We ran r2SCAN+rVV10 on the reaction B-O-H* + HfCl4 → B-O-HfCl3* + HCl (next cycle's ligand exchange; following O-H* + BCl3 → O-BCl2* + HCl and then O-BCl2* + H2O → O-BCl(OH)* + HCl and then O-BCl(OH)* + H2O → O-B(OH)2* + HCl; the grafted B is bonded to one O of the surface) on α-cristobalite SiO2(101) with 4.9 single silanols per nm² (1.63 nm² cell) and found that its zero-point vibrational energy (ZPVE) correction to the barrier height, measured from the adsorbed state is -0.15 eV, its zero-point energy correction to the transition-state energy relative to the separated reactants is -0.14 eV, its ΔE_ZPE of adsorption, prior to reaction is 0.01 eV and its change in the reaction energy on including ZPE, for separated reactants going to separated products is -0.15 eV. When the etch step (*Si)GeH2(OH) → *SiH + GeH(OH)(g) (GeH(OH) leaving) on H-terminated Si(111) (one H per surface Si atom) (lateral cell size: 1.15 nm²) is calculated with r2SCAN+rVV10, the zero-point correction to the activation barrier is -0.06 eV and the zero-point correction to the reaction energy (to the separated products) is -0.06 eV.